{"formula": "Pt2NiPdSe8", "sg": "P-1", "xc": "DFT (r2SCAN)", "remark": "doubtful: it includes the strain energy of another functional's geometry", "heat of formation [eV/atom]": -0.37}
{"formula": "CaInBr3", "sg": "Pnma", "xc": "MACE-MPA-0 (machine-learned potential)", "heat of formation [eV/atom]": -1.66}
{"formula": "Sr3Pb2O7", "sg": "I4/mmm", "xc": "hybrid DFT (HSE06)", "heat of formation [eV/atom]": -1.87}
{"formula": "PbWS2Se2", "sg": "P-3m1", "xc": "rev-vdW-DF2", "heat of formation [eV/atom]": -0.12}
{"formula": "Ca2SrUO6", "sg": "R-3", "xc": "MACE-MPA-0 (machine-learned potential)", "heat of formation [eV/atom]": -3.27}
{"formula": "Ni4N3", "sg": "I4/mmm", "xc": "SevenNet-l3i5 (machine-learned potential)", "heat of formation [eV/atom]": 0.39}
{"formula": "GaIn4As2Sb3", "sg": "I-4m2", "xc": "DFT (r2SCAN)", "heat of formation [eV/atom]": -0.26}
{"formula": "ZrGaAl2", "sg": "P4/mmm", "xc": "RPA@r²SCAN", "heat of formation [eV/atom]": -0.50}
{"formula": "LuInSe2", "sg": "R-3m", "xc": "SevenNet-0 (machine-learned potential)", "heat of formation [eV/atom]": -1.28}
{"formula": "WGe2", "sg": "P6222", "xc": "DFT (PBEsol)", "heat of formation [eV/atom]": 0.06}
{"formula": "Zn2PAs3", "sg": "Cmc21", "xc": "PET-OMAD-S (machine-learned potential)", "heat of formation [eV/atom]": -0.05}
{"formula": "Zn2SnSiP4", "sg": "I-4", "xc": "r²SCAN+rVV10", "heat of formation [eV/atom]": -0.32}
{"formula": "Rb2CdPb", "sg": "Cmcm", "xc": "PET-MAD-S 1.6 (machine-learned potential)", "heat of formation [eV/atom]": -0.26}
{"formula": "NbWTe4", "sg": "Cm", "xc": "r²SCAN+rVV10", "heat of formation [eV/atom]": -0.30}
{"formula": "C12H4I4Se2S4", "sg": "P-1", "xc": "r²SCAN+rVV10", "heat of formation [eV/atom]": 0.22}
{"formula": "HfTiSnS6", "sg": "Cm", "xc": "r²SCAN+D3(BJ)", "heat of formation [eV/atom]": -1.31}
{"formula": "SnV2O6", "sg": "C2/c", "xc": "DFT (r2SCAN)", "heat of formation [eV/atom]": -2.27}
{"formula": "Zr2Fe3Ni", "sg": "R-3m", "xc": "rVV10", "remark": "not the ground state", "heat of formation [eV/atom]": -0.30}
{"formula": "CsInSnF6", "sg": "P312", "xc": "DFT (LDA)", "remark": "doubtful: it includes the strain energy of another functional's geometry", "heat of formation [eV/atom]": -2.58}
{"formula": "YPd2", "sg": "Fd-3m", "xc": "PET-OMat-S (machine-learned potential)", "heat of formation [eV/atom]": -0.81}
{"formula": "W2ReS6", "sg": "P-6m2", "xc": "optB88-vdW", "remark": "doubtful: it includes the strain energy of another functional's geometry", "heat of formation [eV/atom]": -0.83}
{"formula": "Au2AlGaSe4", "sg": "I-4", "xc": "DFT (PBEsol)", "heat of formation [eV/atom]": -0.36}
{"formula": "HfGe2", "sg": "I4/mmm", "xc": "vdW-DF3-opt2", "heat of formation [eV/atom]": -0.29}
{"formula": "W2VSe4Te2", "sg": "P3m1", "xc": "r²SCAN+D3(BJ)", "heat of formation [eV/atom]": -0.49}